When Be2ZnCdO4 (Pm) (-1.5% uniaxial strain along [100], other dimensions held) is calculated with GGA-PBE, the calculated band gap is 1.56 eV.
When HfTaNb2C4 (Cmmm) is calculated with MACE-MPA-0 (machine-learned potential) (remark: without LO-TO splitting), the top optical phonon is 703 cm⁻¹.
We ran MACE-MPA-0 (machine-learned potential) on orthorhombic Ba2SrSn3O9 (Cmmm, No. 65) and found that its volume is 14.4 Å³ per atom.
When cubic In4AsN3 (P-43m, No. 215) is calculated with GGA-PBE, the volume is 18.9 Å³ per atom.
When trigonal TlGaSSe (P3m1, No. 156) is calculated with PBE+D3(BJ), the energy of formation is -0.37 eV per atom.
When tetragonal NaNdO2 (I41/amd, No. 141) (keeping the NaGdO2 lattice) is calculated with HSEsol, the net moment is 0.75 μB per atom.
Experimentally, Mg (P63/mmc) has a density of 1.74 g/cm³ (cast). We ran GGA-PBEsol on Mg (Fm-3m) and found that its density is 1.788 g/cm³ and its lattice constant a is 4.486 Å.
We ran r²SCAN on rhombohedral CaGa2As2 (R-3m, No. 166) (+2% uniaxial deformation along [11-20]) and found that its energy relative to the unstrained cell is 2.948 meV/atom and its uniaxial stress, positive in tension is 2.046 GPa.